[DFT (LDA)] monoclinic (P21/c) Hf0.5Zr0.5O2 with uncompensated vacancies on 4.69% of the O sites, stress-free, one quasi-random Hf16Zr16O61 cell (remark: not checked against measurements): shortest edge length of the pseudo-cubic unit cell = 5.052 angstrom, median of the three pseudocubic lattice parameters = 5.171 angstrom, longest pseudocubic lattice parameter = 5.181 angstrom
[DFT (LDA)] silicon-doped HfO2 in the polar Pca2_1 phase, Si on 6.25% of cation sites, ε_xx = ε_yy = -3% referred to the polar phase's (001) plane, this phase's own lowest-energy orientation, one SQS realization, Hf30Si2O64 (remark: not checked against measurements): shortest edge length of the pseudo-cubic unit cell = 4.800 angstrom, median of the three pseudocubic lattice parameters = 5.051 angstrom, longest pseudocubic lattice parameter = 5.227 angstrom
[r2SCAN+rVV10] Hf0.5Zr0.5O2 with the monoclinic P21/c structure and 6.25% cationic substitution by Si, ε_xx = ε_yy = 0% referred to the polar phase's (001) plane, this phase's own lowest-energy orientation, one SQS realization, Hf15Zr15Si2O64 (remark: not checked against measurements; the monoclinic phase is strongly distorted): shortest edge length of the pseudo-cubic unit cell = 5.023 angstrom, median of the three pseudocubic lattice parameters = 5.171 angstrom, longest pseudocubic lattice parameter = 5.294 angstrom
[DFT-PBEsol] Sc-doped tetragonal (P42/nmc) ZrO2 with Sc on 6.25% of cation sites and compensating vacancies on 1.56% of O sites, ε_xx = ε_yy = -1% referred to the polar phase's (001) plane, this phase's own lowest-energy orientation, one SQS realization, Zr30Sc2O63 (remark: not checked against measurements): shortest edge length of the pseudo-cubic unit cell = 4.999 angstrom, median of the three pseudocubic lattice parameters = 5.080 angstrom, longest pseudocubic lattice parameter = 5.194 angstrom
[r2SCAN+rVV10] Sc/Ta co-doped tetragonal Hf0.5Zr0.5O2 (P42/nmc) with 6.25% Sc and 6.25% Ta on the cation sites, fully relaxed Hf14Zr14Sc2Ta2O64 supercell, one special quasi-random structure (remark: not checked against measurements): shortest edge length of the pseudo-cubic unit cell = 5.056 angstrom, median of the three pseudocubic lattice parameters = 5.060 angstrom, longest pseudocubic lattice parameter = 5.187 angstrom
[r2SCAN+rVV10] tetragonal (P42/nmc) HfO2 with Zr on 75% of the cation sites, with the dopants filling adjacent cation planes in turn, normal to the polar phase's c axis, stress-free, Zr24Hf8O64 cell: shortest edge length of the pseudo-cubic unit cell = 5.073 angstrom, median of the three pseudocubic lattice parameters = 5.073 angstrom, longest pseudocubic lattice parameter = 5.195 angstrom
[DFT-r2SCAN] Ga,F-codoped t-Hf0.5Zr0.5O2 (P42/nmc) with 6.25% Ga on the cation sublattice and 3.12% F on the anion sublattice, fully relaxed Hf15Zr15Ga2O62F2 supercell, one special quasi-random structure (remark: not checked against measurements): shortest edge length of the pseudo-cubic unit cell = 5.075 angstrom, median of the three pseudocubic lattice parameters = 5.079 angstrom, longest pseudocubic lattice parameter = 5.226 angstrom
[DFT-r2SCAN] P21/c monoclinic phase of Hf0.5Zr0.5O2 with Dy dopants at 18.8% of cation sites and charge-neutralizing O vacancies at 4.69% of sites, fully relaxed Hf13Zr13Dy6O61 supercell, one special quasi-random structure (remark: not checked against measurements): shortest edge length of the pseudo-cubic unit cell = 5.207 angstrom, median of the three pseudocubic lattice parameters = 5.231 angstrom, longest pseudocubic lattice parameter = 5.353 angstrom
[DFT-r2SCAN] P21/c monoclinic phase of Hf0.5Zr0.5O2 with Be dopants at 3.12% of cation sites and charge-neutralizing O vacancies at 1.56% of sites, ε_xx = ε_yy = 0% referred to the polar phase's (001) plane, this phase's own lowest-energy orientation, one SQS realization, Zr16Hf15BeO63 (remark: not checked against measurements): shortest edge length of the pseudo-cubic unit cell = 5.049 angstrom, median of the three pseudocubic lattice parameters = 5.261 angstrom, longest pseudocubic lattice parameter = 5.295 angstrom
[DFT-PBEsol] non-polar orthorhombic (Pbcn) HfO2 with Mg on 3.12% of the cation sites and compensating vacancies on 1.56% of the O sites, stress-free, one quasi-random Hf31MgO63 cell (remark: not checked against measurements): shortest edge length of the pseudo-cubic unit cell = 4.909 angstrom, median of the three pseudocubic lattice parameters = 5.201 angstrom, longest pseudocubic lattice parameter = 5.699 angstrom
[DFT-r2SCAN] P21/c monoclinic phase of HfO2 with N dopants at 3.12% of anion sites and charge-neutralizing O vacancies at 1.56% of sites, Hf32O61N2 supercell, zero stress (remark: not checked against measurements): shortest edge length of the pseudo-cubic unit cell = 5.123 angstrom, median of the three pseudocubic lattice parameters = 5.179 angstrom, longest pseudocubic lattice parameter = 5.298 angstrom
[DFT-r2SCAN] Gd-doped tetragonal (P42/nmc) ZrO2 with Gd on 6.25% of cation sites and compensating vacancies on 1.56% of O sites, ε_xx = ε_yy = +2% referred to the polar phase's (001) plane, this phase's own lowest-energy orientation, one SQS realization, Zr30Gd2O63 (remark: not checked against measurements; the tetragonal cell is distorted, and is tetragonal only on average): shortest edge length of the pseudo-cubic unit cell = 5.123 angstrom, median of the three pseudocubic lattice parameters = 5.201 angstrom, longest pseudocubic lattice parameter = 5.398 angstrom
[DFT-r2SCAN] antipolar Pbca Hf0.5Zr0.5O2 co-doped with 12.5% V on the cation sublattice and 6.25% N on the anion sublattice, fully relaxed Hf14Zr14V4O60N4 supercell, one special quasi-random structure (remark: not checked against measurements): shortest edge length of the pseudo-cubic unit cell = 4.985 angstrom, median of the three pseudocubic lattice parameters = 5.060 angstrom, longest pseudocubic lattice parameter = 5.210 angstrom
[DFT-PBEsol] antipolar orthorhombic (Pbca) ZrO2 with In on 12.5% of the cation sites and Ta on 12.5% of the cation sites, stress-free, one quasi-random Zr24In4Ta4O64 cell (remark: not checked against measurements): shortest edge length of the pseudo-cubic unit cell = 5.011 angstrom, median of the three pseudocubic lattice parameters = 5.068 angstrom, longest pseudocubic lattice parameter = 5.235 angstrom
[DFT (LDA)] P21/c monoclinic phase of Hf0.5Zr0.5O2 with Ba dopants at 3.12% of cation sites and charge-neutralizing O vacancies at 1.56% of sites, ε_xx = ε_yy = 0% referred to the polar phase's (001) plane, this phase's own lowest-energy orientation, one SQS realization, Zr16Hf15BaO63 (remark: not checked against measurements): shortest edge length of the pseudo-cubic unit cell = 4.999 angstrom, median of the three pseudocubic lattice parameters = 5.217 angstrom, longest pseudocubic lattice parameter = 5.229 angstrom
[DFT (LDA)] tetragonal (P42/nmc) ZrO2 with La on 12.5% of the cation sites and compensating vacancies on 3.12% of the O sites, with the dopants filling adjacent cation planes in turn, normal to the polar phase's a axis, Zr28La4O62 supercell, zero stress (remark: not checked against measurements; the tetragonal cell is distorted, and is tetragonal only on average): shortest edge length of the pseudo-cubic unit cell = 5.094 angstrom, median of the three pseudocubic lattice parameters = 5.136 angstrom, longest pseudocubic lattice parameter = 5.148 angstrom
[DFT-r2SCAN] antipolar orthorhombic (Pbca) Hf0.5Zr0.5O2 with Al on 9.38% of the cation sites and P on 9.38% of the cation sites, stress-free, one quasi-random Hf13Zr13Al3P3O64 cell (remark: not checked against measurements): shortest edge length of the pseudo-cubic unit cell = 4.972 angstrom, median of the three pseudocubic lattice parameters = 5.135 angstrom, longest pseudocubic lattice parameter = 5.219 angstrom
[DFT-r2SCAN] Nd-doped tetragonal (P42/nmc) HfO2 with Nd on 6.25% of cation sites and compensating vacancies on 1.56% of O sites, ε_xx = ε_yy = -2% referred to the polar phase's (111) plane, this phase's own lowest-energy orientation, one SQS realization, Hf30Nd2O63 (remark: not checked against measurements; the tetragonal cell is distorted, and is tetragonal only on average): shortest edge length of the pseudo-cubic unit cell = 5.090 angstrom, median of the three pseudocubic lattice parameters = 5.101 angstrom, longest pseudocubic lattice parameter = 5.174 angstrom
[DFT-PBEsol] antipolar orthorhombic (Pbca) ZrO2 with Ti on 3.12% of the cation sites, stress-free, one quasi-random Zr31TiO64 cell (remark: not checked against measurements): shortest edge length of the pseudo-cubic unit cell = 5.011 angstrom, median of the three pseudocubic lattice parameters = 5.063 angstrom, longest pseudocubic lattice parameter = 5.240 angstrom
[DFT-HSE06] monoclinic (P21/c) ZrO2 with Gd on 6.25% of cation sites and F on 3.12% of anion sites, fully relaxed Zr30Gd2O62F2 supercell, one special quasi-random structure (remark: not checked against measurements): shortest edge length of the pseudo-cubic unit cell = 5.182 angstrom, median of the three pseudocubic lattice parameters = 5.211 angstrom, longest pseudocubic lattice parameter = 5.354 angstrom
[DFT-r2SCAN] P21/c monoclinic phase of ZrO2 with Sr dopants at 3.12% of cation sites and charge-neutralizing O vacancies at 1.56% of sites, ε_xx = ε_yy = 0% referred to the polar phase's (001) plane, this phase's own lowest-energy orientation, one SQS realization, Zr31SrO63 (remark: not checked against measurements): shortest edge length of the pseudo-cubic unit cell = 5.078 angstrom, median of the three pseudocubic lattice parameters = 5.297 angstrom, longest pseudocubic lattice parameter = 5.323 angstrom
[DFT-r2SCAN] HfO2 with the monoclinic P21/c structure and 6.25% cationic substitution by Ce, ε_xx = ε_yy = +3% referred to the polar phase's (001) plane, this phase's own lowest-energy orientation, one SQS realization, Hf30Ce2O64 (remark: not checked against measurements): shortest edge length of the pseudo-cubic unit cell = 5.116 angstrom, median of the three pseudocubic lattice parameters = 5.210 angstrom, longest pseudocubic lattice parameter = 5.426 angstrom
[DFT (LDA)] HfO2 with the monoclinic P21/c structure and 12.5% cationic substitution by Ce, ε_xx = ε_yy = 0% referred to the polar phase's (001) plane, this phase's own lowest-energy orientation, one SQS realization, Hf28Ce4O64 (remark: not checked against measurements): shortest edge length of the pseudo-cubic unit cell = 5.032 angstrom, median of the three pseudocubic lattice parameters = 5.218 angstrom, longest pseudocubic lattice parameter = 5.259 angstrom
[DFT-HSE06] tetragonal HfO2:Zr (P42/nmc, Zr at 50% of cations), fully relaxed Hf16Zr16O64 supercell, one special quasi-random structure: shortest edge length of the pseudo-cubic unit cell = 5.066 angstrom, median of the three pseudocubic lattice parameters = 5.066 angstrom, longest pseudocubic lattice parameter = 5.194 angstrom
[DFT-PBEsol] monoclinic P21/c ZrO2, in-plane lattice fixed to the polar phase's (101) plane at -2% biaxial strain, most stable orientation of this phase (remark: not checked against measurements; the monoclinic phase is strongly distorted): shortest edge length of the pseudo-cubic unit cell = 4.950 angstrom, median of the three pseudocubic lattice parameters = 5.204 angstrom, longest pseudocubic lattice parameter = 5.471 angstrom
[DFT (LDA)] Si-Ce co-doped m-ZrO2 (P21/c), 6.25 cat% Si and 6.25 cat% Ce, fully relaxed Zr28Si2Ce2O64 supercell, one special quasi-random structure (remark: not checked against measurements; the monoclinic phase is strongly distorted): shortest edge length of the pseudo-cubic unit cell = 5.103 angstrom, median of the three pseudocubic lattice parameters = 5.107 angstrom, longest pseudocubic lattice parameter = 5.326 angstrom
[DFT (LDA)] Ga-P co-doped m-HfO2 (P21/c), 9.38 cat% Ga and 9.38 cat% P, fully relaxed Hf26Ga3P3O64 supercell, one special quasi-random structure (remark: not checked against measurements): shortest edge length of the pseudo-cubic unit cell = 5.035 angstrom, median of the three pseudocubic lattice parameters = 5.117 angstrom, longest pseudocubic lattice parameter = 5.278 angstrom
[r2SCAN+rVV10] tetragonal ZrO2 in P42/nmc with Si on 12.5% of cation sites, dopants filling adjacent cation planes in sequence, normal to c of the polar phase, Zr28Si4O64 supercell, zero stress (remark: not checked against measurements): shortest edge length of the pseudo-cubic unit cell = 5.011 angstrom, median of the three pseudocubic lattice parameters = 5.040 angstrom, longest pseudocubic lattice parameter = 5.228 angstrom
[DFT (LDA)] tetragonal Hf0.5Zr0.5O2:Ce (P42/nmc, Ce at 37.5% of cations), fully relaxed Ce12Hf10Zr10O64 supercell, one special quasi-random structure: shortest edge length of the pseudo-cubic unit cell = 5.157 angstrom, median of the three pseudocubic lattice parameters = 5.174 angstrom, longest pseudocubic lattice parameter = 5.175 angstrom
[DFT-HSE06] P21/c monoclinic phase of ZrO2 with Yb dopants at 6.25% of cation sites and charge-neutralizing O vacancies at 1.56% of sites, fully relaxed Zr30Yb2O63 supercell, one special quasi-random structure (remark: not checked against measurements): shortest edge length of the pseudo-cubic unit cell = 5.166 angstrom, median of the three pseudocubic lattice parameters = 5.210 angstrom, longest pseudocubic lattice parameter = 5.332 angstrom
[r2SCAN+rVV10] antipolar orthorhombic (Pbca) HfO2 with La on 6.25% of the cation sites and Nb on 6.25% of the cation sites, stress-free, one quasi-random Hf28La2Nb2O64 cell (remark: not checked against measurements): shortest edge length of the pseudo-cubic unit cell = 5.031 angstrom, median of the three pseudocubic lattice parameters = 5.084 angstrom, longest pseudocubic lattice parameter = 5.239 angstrom
[DFT (LDA)] Al-doped tetragonal ZrO2 (P42/nmc, 6.25% cation substitution, 1.56% of O sites vacant for charge compensation) with dopants sequentially filling adjacent cation planes perpendicular to the b axis of the polar phase, Zr30Al2O63 supercell, zero stress (remark: not checked against measurements): shortest edge length of the pseudo-cubic unit cell = 5.025 angstrom, median of the three pseudocubic lattice parameters = 5.040 angstrom, longest pseudocubic lattice parameter = 5.041 angstrom